DFT results

r²SCAN gives orthorhombic YbCo2Al8 [No. 55] a N(EF) including spin-orbit coupling of 0.36 per eV per atom.
r²SCAN gives tetragonal La2NbIr4Si3 [No. 115] a magnitude of the Nb quadrupole coupling constant of 41.6 MHz and a Nb NQR frequency ν_NQR (highest line) of 6.93 MHz.
r²SCAN gives orthorhombic MgAg4Al [No. 38] a magnitude of the Al quadrupole coupling constant of 1.27 MHz and an Al NQR frequency ν_NQR (highest line) of 0.374 MHz.
r²SCAN predicts that tetragonal FePt2Ag [No. 123] has an elastic tensor component C11 of 293 GPa, an elastic tensor component C12 of 102 GPa, an elastic tensor component C13 of 154 GPa, an elastic tensor component C33 of 230 GPa, an elastic tensor component C44 of 76.9 GPa and an elastic tensor component C66 of 43.8 GPa.